DFT results

## TiNiGe2(100) (space group Pmn21), slab thickness = 3.9 Å
MACE-MPA-0 (machine-learned potential) results
surface formation energy: 1.07 J/m^2

## AlInO3 (space group R3c), neutral Al monovacancy, relative to the pure elements, supercell of 40 atoms
MACE-MPA-0+D3(BJ) (machine-learned potential) results
E_f: 10.90 eV